Simulation summary

Task: estimate the r2SCAN+rVV10 result for In2GeTe (P-4m2, #115) (non-spin-polarized).
Answer: ΔEf -0.2 eV per atom

Q: What does DFT (r2SCAN) give for the (112) face of GaVO4 (gallium vanadate) (I-4, #82)?
A: The surface energy σ is 0.7 J m-2.

Q: What does DFT (r2SCAN) give for NaBaGeTaO6 (F-43m)?
A: The ΔEf is -2.6 eV per atom.

Task: estimate the DFT (r2SCAN) result for Li2InGaSe4 (I-4, #82).
Answer: electronic dielectric permittivity εel (r2SCAN meta-GGA) 5.36

Task: estimate the DFT (r2SCAN) result for Nb2MoZn6 (Cmc21, #36).
Answer: computed band gap Eg 0.0 eV

Task: estimate the DFT-PBEsol result for MgCo8Ru3 (P-3m1, #164).
Answer: shear modulus 93 GPa and E 245 GPa

Task: estimate the DFT (r2SCAN) result for ZrWO4 (Pmn21, #31).
Answer: theoretical density 7.83 g/cm3, formation energy ΔEcp relative to the most competing phases 102 meV atom⁻¹ and cohesive energy Ec 6.99 eV per atom

Q: What does hybrid DFT (HSE06) give for NaCuNi3O8 (R-3m, #166)?
A: The magnetic moment per atom is 0.0 μB per atom.